Crystal	Space group	System	Theory	Remark	Result
silver subfluoride (Ag₂F)	P-3m1	(11-20) surface plane, 4.6 Å thick film	GGA-PBE	-	surface energy 0.63 J/m²
Sn₆Ge₃PbSi₂(100) slab	C2	13.3 Å thick film	GGA-PBE	-	work function 4.45 eV
SiO₂	C2	silver substituting for silicon (Ag_Si) (site 2 of 4), 12.5% Ag-doped	GGA-PBE	-	net spin moment of the cell 1 μB; largest spin moment on one atom 0.161 μB
W₂MoS₃Se₃	Cm	sheet, N = 2 layers	PBE+D3(BJ)	-	cleavage energy 0.57 J/m²
CdSnAsP	Cc	-	PET-OMat-S (machine-learned potential)	-	bulk modulus 48 GPa
ordered In₀.₅Ga₀.₅P(100) slab	Pmn2₁	8.0 Å thick film	PET-OMat-S+D3(BJ) (machine-learned potential)	-	surface energy 0.88 J/m²
ordered GaSe₀.₇₅S₀.₂₅	P3m1	neutral gallium self-interstitial (Gaᵢ), 32-atom cell, μi = μi(pure element)	DFT-LDA	doubtful: it includes the strain energy of another functional's geometry	defect formation energy 1.21 eV
SrLa	-	(11-20) film, about 12 Å thick, with Ba for the outermost Sr	PBE+D4	-	density of states within about 0.2 eV of the Fermi level 2.078 states/eV per atom
PdNiGe2	P21/m	-	PET-OMat-S (machine-learned potential)	-	shear modulus (Hill average) 44.70 GPa; Young's modulus (Hill average) 119.7 GPa
ordered Si₀.₅Sn₀.₅	P3m1	phosphorus substituting for silicon (P_Si) (next to 4 Si), substitution level 1/12	GGA-PBEsol	-	substitution energy 0.22 eV
ordered Hf₀.₅Zr₀.₅O₂(010) slab	Pc	15.7 Å thick film	GGA-PBEsol	-	mean distance to the nearest neighbour 2.023 Å; distance between the film's outermost nuclei 15.24 Å; shortest distance between two atoms 1.977 Å
MgSn₃O₄	I4mm	sheet, N = 2 layers	r²SCAN	doubtful	electron affinity 2.52 eV
RbNa	Pm-3m	-	GGA-PBEsol	-	density 1.538 g/cm³; mean distance to the nearest neighbour 4.237 Å; mean distance from Rb to its 8 nearest neighbours 4.237 Å; mean distance from Na to its 8 nearest neighbours 4.237 Å
ordered InP₀.₅Sb₀.₅(11-20) slab	R3m	8.7 Å thick film	GGA-PBE	doubtful: it includes the strain energy of another functional's geometry	surface energy 0.34 J/m²
TiSiO₄	Cmmm	neutral titanium on the silicon site (Ti_Si), -2% biaxial epitaxial strain on (001) (ordered-phase indexing), 24-atom simulation cell, elemental phases as reference	PET-OMat-S+D3(BJ) (machine-learned potential)	-	defect formation energy -0.69 eV
rock-salt CdS	-	zinc substituting for cadmium (Zn_Cd), substitution level 1/16	SevenNet-l3i5 (machine-learned potential)	-	substitution energy 0.07 eV
TaRe	Cmmm	(100) surface, 6.3 Å film	GGA-PBE	-	work function 4.02 eV
Ag9GaSn2	P-3m1	-	GGA-PBEsol	-	density of states within about 0.4 eV of the Fermi level 0.310 states/eV per atom; highest zone-centre vibration of the computed cell 161.5 cm⁻¹; energy of mixing from Ag3Ga and Ag3Sn in the Pm-3m structure 10.15 meV/atom
VO₂(R)	-	-	DFT-LDA	doubtful	density of states within about 0.2 eV of the Fermi level 0.815 states/eV per atom
B31 MnP(001) slab	-	8.8 Å thick film	GGA-PBE	-	mean distance to the nearest neighbour 2.274 Å; distance between the film's outermost nuclei 8.015 Å; shortest distance between two atoms 2.242 Å
ordered In₀.₂₅Ga₀.₇₅S	P3m1	iodine substituting for sulfur (I_S) (site 3 of 4), substitution level 1/16	rev-vdW-DF2	doubtful	substitution energy 1.39 eV
InAlAsSb	Pmm2	neutral Al vacancy, 32-atom cell	GGA-PBE	-	mean outward shift of the defect site's first shell of neighbours -0.289 Å; largest shift of a host atom 0.463 Å
Ga₂Al₃P₂As₃	Imm2	-	PBE+D3(BJ)	doubtful	mean electron mass 0.38 electron masses
W₂Ta₂S₃Te₄Se	P3m1	-	rVV10	-	density 8.389 g/cm³; mean distance to the nearest neighbour 2.639 Å; lattice constant a 3.461 Å; lattice constant c 27.00 Å; mean distance from Se to its 3 nearest neighbours 2.584 Å; mean distance from Te to its 3 nearest neighbours 2.802 Å